Q: What does r2SCAN with the coupling to phonons give for Nb2CuZn5 (space group P4/mmm)?
A: The linear specific heat coefficient at the r2SCAN level is 14.15 mJ/(mol K²).

Task: estimate the r2SCAN+rVV10 result for Ba4SnP4 (space group P-43n, #218).
Answer: bulk elastic modulus 44 GPa

Q: What does HSE give for (BF3)(SOF2)(CF4)2 (space group P1, #1)?
A: The calculated Eg is 7.59 eV.

Q: What does Meep, on r2SCAN give for RuOs3 (space group P63/mmc, #194)?
A: The dense L/S contrast of the mask is 90.5 % and the two-pitch best-focus delta of the mask is 13.4 nm.

Task: estimate the r²SCAN result for Mg4Sc2Zr3N9 (space group Immm, #71) (remark: the magnetic order is undecided).
Answer: max. atomic moment 0.18 μ_B, magnetization 0.00 T, spin polarization ratio at the Fermi energy (absolute value) 0.00 % and energy gain of the FM state over the most stable alternative spin configuration -2 meV per magnetic atom

Q: What does GLLB-SC give for TiTeSe2O8 (space group Ibca)?
A: The calculated energy gap at the GLLB-SC level is 4.28 eV.

Task: estimate the r2SCAN+rVV10 result for Tl2In10Sn3Te19 (space group C2, #5).
Answer: formation energy from the elements -0.38 eV/atom

Q: What does r²SCAN give for Zr3Nb2MoC6 (space group R3m, #160)?
A: The logarithmic average phonon frequency ω_log in r2SCAN is 34.0 meV, the clean-limit London penetration depth (r2SCAN) is 117 nm, the clean-limit coherence length (r2SCAN) is 27 nm, the Fermi-surface variation of the superconducting energy gap Δ calculated with r2SCAN is 40 % and the r2SCAN-calculated λ × mean-squared phonon energy is 1468 meV².

Q: What does a photodiode's simulation (drift-diffusion from r2SCAN and HSE06, with an input set by hand) give for SrLaGaSnO6 (space group P21, #4) (wavelength: 248, thickness: 2000, diameter: 50, bias: 3, gap: HSE06, bands: semilocal, shift: 0.28) (remark: with an input set by hand)?
A: The photodiode 3 dB bandwidth is 1.57 GHz, the QE at 248 nm is 89 %, the bandwidth-efficiency product (BEP) is 1.40 GHz and the J_sat is 592.4 A/cm².

Q: What does r2SCAN, from the Fermi surface give for NaY2S3 (space group P63/mmc)?
A: The ⟨ħω_p⟩ is 2.58 eV.

Q: What does r²SCAN give for ZnHf2Zr3Ta2O16 (space group P1, #1) (temperature: 300)?
A: The largest principal value of the r2SCAN BTE lattice thermal conductivity tensor at 300 K is 4.24 W m-1 K-1, the κL (avg., isotopically pure, 300 K, r2SCAN-BTE) is 3.59 W m-1 K-1, the proportion of heat-carrying phonon scattering due to four-phonon interactions in an r2SCAN BTE calculation at 300 K is 8.4 %, the phonon mean free path at which the normalized cumulative κL reaches 0.5 (BTE with r2SCAN, T = 300 K) is 21.2 nm, the κL along a at 300 K (BTE, r2SCAN) is 2.91 W m-1 K-1 and the b-axis κl at T = 300 K obtained by solving the BTE with the r²SCAN functional is 3.63 W m-1 K-1.

Q: What does the Boltzmann equation for a metal (r2SCAN, scaled by Ziman's formula, with PBEsol's spin-orbit correction) give for Ti2SnC MAX phase (spin-orbit: if heavy)?
A: The phonon-limited resistivity at 77 K from the Ziman formula (r2SCAN, including any spin-orbit correction) is 1.43 μΩ-cm.